Relaxed structures from a DFT study of the etch step (*Ge)Ge(OH)3 + HF(g) → *GeH + GeF(OH)3(g) (HF breaking the last Ge-Ge back bond; once the site has reacted with 2 H2O) on Ge(111), with one H on each top Ge atom

They can include metastable forms, forms that only their symmetry keeps from distorting, and reference structures, such as a clean host or a free molecule. Many lattices were held, and may come from another functional. Learned potentials proposed many of the starting structures, and made any amorphous part.

A slab (1 F, 54 Ge, 23 H and 3 O atoms), relaxed in r2SCAN+rVV10 with the first 27 atoms held:
81
Lattice="11.9997 0 0 -5.9999 10.3921 0 0 0 27.5" pbc="T T F"
H 0 0 6
H 4 0 6
H 8 0 6
H -2 3.464 6
H 2 3.464 6
H 6 3.464 6
H -4 6.928 6
H 0 6.928 6
H 4 6.928 6
Ge 0 0 7.541
Ge 4 0 7.541
Ge 8 0 7.541
Ge -2 3.464 7.541
Ge 2 3.464 7.541
Ge 6 3.464 7.541
Ge -4 6.928 7.541
Ge 0 6.928 7.541
Ge 4 6.928 7.541
Ge 0 2.309 8.358
Ge 4 2.309 8.358
Ge 8 2.309 8.358
Ge -2 5.773 8.358
Ge 2 5.773 8.358
Ge 6 5.773 8.358
Ge -4 9.237 8.358
Ge 0 9.237 8.358
Ge 4 9.237 8.358
Ge -0.006 2.317 10.79
Ge 3.995 2.295 10.768
Ge 7.994 2.316 10.791
Ge -2.003 5.773 10.796
Ge 2.005 5.758 10.817
Ge 5.993 5.777 10.793
Ge -3.967 9.248 10.763
Ge 0.055 9.207 10.839
Ge 4.023 9.234 10.811
Ge 1.994 1.154 11.579
Ge 5.993 1.151 11.585
Ge 9.995 1.159 11.602
Ge -0.008 4.62 11.633
Ge 4.003 4.581 11.598
Ge 7.991 4.625 11.612
Ge -1.989 8.085 11.603
Ge 6.053 8.102 11.568
Ge 2.08 8.04 11.75
Ge 1.941 1.174 14.002
Ge 5.893 1.232 14.009
Ge 9.961 1.193 14.043
Ge 3.918 4.523 14.026
Ge -2.096 8.103 14.036
Ge 6.025 8.163 13.984
Ge -0.04 4.648 14.078
Ge 7.951 4.642 14.056
H 4.691 7.473 14.278
Ge 1.89 8.144 14.284
H 3.86 6.011 14.398
Ge 3.93 0.023 14.814
Ge 11.967 0.036 14.811
Ge 7.89 0.133 14.792
Ge 9.953 3.495 14.846
Ge 7.925 6.946 14.848
Ge 1.928 3.435 14.855
Ge 5.947 3.506 14.851
Ge -0.149 6.951 14.887
H 3.945 0.041 16.363
H 0.037 0.055 16.357
H 7.829 0.31 16.353
H 1.934 3.281 16.388
H 5.957 3.449 16.396
H 9.954 3.463 16.396
H -0.227 6.897 16.43
H 7.947 6.965 16.392
Ge 3.014 7.466 16.386
O 2.882 5.718 16.707
O 4.679 7.895 16.862
H 4.714 8.811 17.173
H 9.029 0.333 17.265
H 2.571 5.606 17.615
O 1.937 8.177 17.63
F 9.706 0.133 17.895
H 2.439 8.764 18.21

A slab (1 F, 54 Ge, 23 H and 3 O atoms), relaxed in r2SCAN+rVV10 with the first 27 atoms held:
81
Lattice="11.9997 0 0 -5.9999 10.3921 0 0 0 27.5" pbc="T T F"
H 0 0 6
H 4 0 6
H 8 0 6
H -2 3.464 6
H 2 3.464 6
H 6 3.464 6
H -4 6.928 6
H 0 6.928 6
H 4 6.928 6
Ge 0 0 7.541
Ge 4 0 7.541
Ge 8 0 7.541
Ge -2 3.464 7.541
Ge 2 3.464 7.541
Ge 6 3.464 7.541
Ge -4 6.928 7.541
Ge 0 6.928 7.541
Ge 4 6.928 7.541
Ge 0 2.309 8.358
Ge 4 2.309 8.358
Ge 8 2.309 8.358
Ge -2 5.773 8.358
Ge 2 5.773 8.358
Ge 6 5.773 8.358
Ge -4 9.237 8.358
Ge 0 9.237 8.358
Ge 4 9.237 8.358
Ge 0.001 2.308 10.798
Ge 4.004 2.312 10.786
Ge 8.009 2.306 10.796
Ge -1.993 5.767 10.797
Ge 2.007 5.769 10.804
Ge 6.002 5.767 10.802
Ge -3.997 9.236 10.784
Ge 0.002 9.236 10.785
Ge 4.001 9.241 10.801
Ge 2.007 1.153 11.597
Ge 6.004 1.153 11.596
Ge 10.006 1.153 11.635
Ge 0.009 4.615 11.629
Ge 4.006 4.61 11.633
Ge 8.007 4.614 11.619
Ge -1.997 8.08 11.598
Ge 1.997 8.084 11.608
Ge 6.007 8.083 11.602
Ge 2.007 1.158 14.032
Ge 6.015 1.151 14.032
Ge -1.993 8.089 14.04
Ge 1.908 8.142 14.04
Ge 6.106 8.152 14.033
Ge 10.008 1.148 14.085
Ge 4.012 4.493 14.071
Ge 0.015 4.607 14.077
Ge 8.003 4.606 14.067
H 4.01 5.918 14.624
H 3.128 7.41 14.581
H 4.881 7.427 14.596
Ge 4.01 0.007 14.824
Ge -3.965 6.927 14.82
Ge -0.022 6.928 14.829
Ge 0.038 0.028 14.854
Ge 7.987 0.018 14.855
Ge 2.001 3.427 14.867
Ge 6.026 3.421 14.863
Ge -1.992 3.462 14.859
H 0.098 0.042 16.4
H 4.011 0.003 16.375
H 7.939 0.025 16.401
H 1.994 3.371 16.411
H 6.041 3.371 16.407
H -1.988 3.46 16.41
H -3.956 6.959 16.382
H -0.056 6.965 16.389
F 4.113 8.619 16.943
O 2.623 6.149 17.108
H 6.169 6.605 17.139
O 5.362 6.088 17.267
H 1.774 6.538 17.355
Ge 3.983 7.058 17.701
O 3.791 7.409 19.407
H 4.065 8.311 19.607

A slab (1 F, 54 Ge, 23 H and 3 O atoms), relaxed in r2SCAN+rVV10 with the first 27 atoms held:
81
Lattice="11.9997 0 0 -5.9999 10.3921 0 0 0 27.5" pbc="T T F"
H 0 0 6
H 4 0 6
H 8 0 6
H -2 3.464 6
H 2 3.464 6
H 6 3.464 6
H -4 6.928 6
H 0 6.928 6
H 4 6.928 6
Ge 0 0 7.541
Ge 4 0 7.541
Ge 8 0 7.541
Ge -2 3.464 7.541
Ge 2 3.464 7.541
Ge 6 3.464 7.541
Ge -4 6.928 7.541
Ge 0 6.928 7.541
Ge 4 6.928 7.541
Ge 0 2.309 8.358
Ge 4 2.309 8.358
Ge 8 2.309 8.358
Ge -2 5.773 8.358
Ge 2 5.773 8.358
Ge 6 5.773 8.358
Ge -4 9.237 8.358
Ge 0 9.237 8.358
Ge 4 9.237 8.358
Ge -0.011 2.314 10.789
Ge 3.997 2.297 10.772
Ge 7.995 2.314 10.792
Ge -2.007 5.774 10.794
Ge 2.004 5.757 10.813
Ge 5.992 5.779 10.793
Ge 0.049 9.209 10.839
Ge 4.02 9.24 10.809
Ge -3.967 9.254 10.763
Ge 1.993 1.16 11.582
Ge 5.994 1.151 11.591
Ge 9.992 1.161 11.617
Ge -0.011 4.619 11.62
Ge 4.002 4.588 11.602
Ge 7.988 4.623 11.61
Ge -1.994 8.085 11.604
Ge 6.051 8.107 11.559
Ge 2.078 8.039 11.733
Ge 1.941 1.171 14.005
Ge 5.916 1.204 14.019
Ge 3.922 4.516 14.033
Ge -2.107 8.109 14.038
Ge 6.02 8.181 13.972
Ge 9.949 1.18 14.057
Ge -0.05 4.635 14.061
Ge 7.947 4.631 14.053
H 4.686 7.49 14.275
Ge 1.857 8.164 14.255
H 3.885 5.997 14.443
Ge 3.933 0.028 14.821
Ge 11.966 0.044 14.825
Ge 1.923 3.435 14.85
Ge 5.949 3.484 14.848
Ge 9.949 3.486 14.847
Ge 7.912 6.94 14.831
Ge 7.901 0.129 14.865
Ge -0.166 6.937 14.868
H 3.943 0.032 16.37
H 0.048 0.055 16.365
H 7.903 0.253 16.404
H 1.915 3.303 16.386
H 5.964 3.448 16.395
H 9.958 3.479 16.396
H -0.228 6.879 16.413
H 7.923 6.96 16.382
Ge 2.938 7.431 16.351
O 2.955 5.71 16.826
O 4.619 7.995 16.826
H 5.073 7.27 17.275
O 1.908 8.136 17.623
H 2.461 5.633 17.654
H 4.393 9.273 17.709
H 2.326 8.929 17.996
F 4.002 10.021 18.176

A slab (1 F, 54 Ge, 23 H and 3 O atoms), relaxed in r2SCAN+rVV10 with the first 27 atoms held:
81
Lattice="11.9997 0 0 -5.9999 10.3921 0 0 0 27.5" pbc="T T F"
H 0 0 6
H 4 0 6
H 8 0 6
H -2 3.464 6
H 2 3.464 6
H 6 3.464 6
H -4 6.928 6
H 0 6.928 6
H 4 6.928 6
Ge 0 0 7.541
Ge 4 0 7.541
Ge 8 0 7.541
Ge -2 3.464 7.541
Ge 2 3.464 7.541
Ge 6 3.464 7.541
Ge -4 6.928 7.541
Ge 0 6.928 7.541
Ge 4 6.928 7.541
Ge 0 2.309 8.358
Ge 4 2.309 8.358
Ge 8 2.309 8.358
Ge -2 5.773 8.358
Ge 2 5.773 8.358
Ge 6 5.773 8.358
Ge -4 9.237 8.358
Ge 0 9.237 8.358
Ge 4 9.237 8.358
Ge -0.02 2.311 10.797
Ge 4.004 2.262 10.753
Ge 8.005 2.312 10.798
Ge -2.01 5.775 10.792
Ge 2.007 5.753 10.806
Ge 5.994 5.772 10.791
Ge -3.992 9.25 10.773
Ge 0.053 9.205 10.838
Ge 4.011 9.245 10.821
Ge 4.005 4.55 11.531
Ge 6.006 1.146 11.591
Ge 1.992 1.166 11.588
Ge -0.012 4.621 11.614
Ge 7.991 4.624 11.617
Ge -1.999 8.092 11.585
Ge 6.025 8.095 11.592
Ge 9.991 1.159 11.668
Ge 2.078 8.03 11.744
Ge 3.956 4.56 13.936
Ge 1.977 1.227 14.017
Ge 5.94 1.229 14.017
Ge -2.095 8.14 14.009
Ge 6.072 8.221 14.016
Ge 9.958 1.18 14.134
Ge -0.056 4.639 14.055
Ge 7.969 4.655 14.062
H 3.878 6.071 14.171
Ge 1.897 8.139 14.276
H 4.747 7.571 14.448
Ge 3.958 0.054 14.811
Ge 1.968 3.516 14.822
Ge 5.953 3.526 14.831
Ge -0.16 6.953 14.827
Ge 0.021 0.094 14.861
Ge 7.891 0.105 14.892
Ge 9.954 3.5 14.884
Ge 7.955 6.96 14.852
Ge 3.212 7.443 16.302
H 3.97 0.033 16.36
H 0.191 0.093 16.393
H 7.783 0.16 16.432
H 2.026 3.502 16.37
H 5.918 3.483 16.377
H -2.025 3.553 16.426
H -0.339 6.911 16.375
H -3.998 6.988 16.398
O 4.528 6.265 16.614
O 4.062 8.918 16.944
H 4.181 5.604 17.228
H 1.161 7.006 17.346
H 9.895 0.062 17.353
H 4.835 8.598 17.428
F 9.919 0.997 17.552
O 2.093 6.92 17.585

A slab (1 F, 54 Ge, 23 H and 3 O atoms), relaxed in r2SCAN+rVV10 with the first 27 atoms held:
81
Lattice="11.9997 0 0 -5.9999 10.3921 0 0 0 27.5" pbc="T T F"
H 0 0 6
H 4 0 6
H 8 0 6
H -2 3.464 6
H 2 3.464 6
H 6 3.464 6
H -4 6.928 6
H 0 6.928 6
H 4 6.928 6
Ge 0 0 7.541
Ge 4 0 7.541
Ge 8 0 7.541
Ge -2 3.464 7.541
Ge 2 3.464 7.541
Ge 6 3.464 7.541
Ge -4 6.928 7.541
Ge 0 6.928 7.541
Ge 4 6.928 7.541
Ge 0 2.309 8.358
Ge 4 2.309 8.358
Ge 8 2.309 8.358
Ge -2 5.773 8.358
Ge 2 5.773 8.358
Ge 6 5.773 8.358
Ge -4 9.237 8.358
Ge 0 9.237 8.358
Ge 4 9.237 8.358
Ge -0.015 2.317 10.798
Ge 3.994 2.3 10.771
Ge 8 2.309 10.793
Ge -2 5.768 10.796
Ge 1.996 5.762 10.819
Ge 5.999 5.777 10.791
Ge 0.052 9.211 10.835
Ge 4.016 9.244 10.811
Ge -3.96 9.258 10.755
Ge 6.057 8.11 11.53
Ge 1.989 1.159 11.584
Ge 5.992 1.153 11.579
Ge 9.993 1.159 11.644
Ge 3.999 4.596 11.594
Ge 7.994 4.618 11.608
Ge -1.99 8.083 11.59
Ge -0.008 4.619 11.653
Ge 2.077 8.043 11.747
Ge 6.044 8.175 13.933
Ge 1.922 1.149 14.009
Ge 5.911 1.199 13.999
Ge 3.914 4.481 14.022
Ge 7.962 4.632 14.049
Ge -2.083 8.111 14.015
Ge 9.957 1.177 14.096
Ge -0.044 4.643 14.107
H 4.714 7.459 14.208
Ge 1.89 8.165 14.277
H 3.842 5.955 14.472
Ge 3.93 0.025 14.806
Ge 5.961 3.478 14.832
Ge 7.938 6.945 14.813
Ge 11.959 0.009 14.854
Ge 7.889 0.135 14.866
Ge 1.919 3.407 14.87
Ge 9.951 3.487 14.876
Ge -0.147 6.961 14.888
H 5.254 6.542 16.228
Ge 3.083 7.332 16.306
H 3.96 0.019 16.356
H 7.798 0.293 16.398
H 1.958 3.243 16.402
H 5.956 3.448 16.381
H 9.938 3.495 16.422
H -0.276 6.98 16.43
H 7.936 6.977 16.361
H -5.95 10.341 16.389
O 2.227 5.834 16.782
O 4.78 7.156 16.801
H 2.573 5.509 17.623
O 2.711 8.502 17.644
H 1.767 8.676 17.724
F 9.984 0.321 17.793
H 3.541 9.864 17.784

A slab (1 F, 54 Ge, 23 H and 3 O atoms), relaxed in r2SCAN+rVV10 with the first 27 atoms held:
81
Lattice="11.9997 0 0 -5.9999 10.3921 0 0 0 27.5" pbc="T T F"
H 0 0 6
H 4 0 6
H 8 0 6
H -2 3.464 6
H 2 3.464 6
H 6 3.464 6
H -4 6.928 6
H 0 6.928 6
H 4 6.928 6
Ge 0 0 7.541
Ge 4 0 7.541
Ge 8 0 7.541
Ge -2 3.464 7.541
Ge 2 3.464 7.541
Ge 6 3.464 7.541
Ge -4 6.928 7.541
Ge 0 6.928 7.541
Ge 4 6.928 7.541
Ge 0 2.309 8.358
Ge 4 2.309 8.358
Ge 8 2.309 8.358
Ge -2 5.773 8.358
Ge 2 5.773 8.358
Ge 6 5.773 8.358
Ge -4 9.237 8.358
Ge 0 9.237 8.358
Ge 4 9.237 8.358
Ge -0.005 2.319 10.789
Ge 4 2.297 10.768
Ge 7.995 2.317 10.791
Ge -2.003 5.773 10.796
Ge 2.005 5.76 10.817
Ge 5.993 5.778 10.794
Ge -3.967 9.25 10.762
Ge 0.054 9.205 10.84
Ge 4.021 9.234 10.811
Ge 5.995 1.15 11.583
Ge 1.996 1.156 11.575
Ge 9.997 1.16 11.602
Ge -0.007 4.622 11.634
Ge 4.002 4.584 11.599
Ge 7.991 4.625 11.614
Ge -1.991 8.084 11.603
Ge 6.053 8.104 11.566
Ge 2.079 8.041 11.753
Ge 1.94 1.17 13.996
Ge 5.892 1.233 14.008
Ge 9.959 1.195 14.042
Ge 3.915 4.525 14.028
Ge -2.098 8.103 14.036
Ge 6.021 8.163 13.981
Ge -0.041 4.648 14.079
Ge 7.949 4.645 14.06
H 4.688 7.469 14.275
Ge 1.889 8.144 14.286
H 3.855 6.011 14.409
Ge 3.93 0.023 14.811
Ge 11.965 0.035 14.807
Ge 7.888 0.135 14.794
Ge 9.952 3.496 14.848
Ge 7.922 6.95 14.849
Ge 1.925 3.43 14.852
Ge 5.945 3.508 14.851
Ge -0.151 6.953 14.887
H 3.946 0.037 16.36
H 0.044 0.054 16.353
H 7.832 0.318 16.357
H 1.929 3.272 16.385
H 5.954 3.45 16.397
H 9.956 3.465 16.399
H -0.234 6.9 16.43
H 7.942 6.972 16.394
Ge 3.003 7.455 16.391
O 2.853 5.711 16.719
O 4.669 7.882 16.86
H 4.706 8.802 17.16
H 9.046 0.336 17.251
H 2.492 5.61 17.609
O 1.928 8.176 17.633
F 9.729 0.112 17.865
H 2.432 8.768 18.206
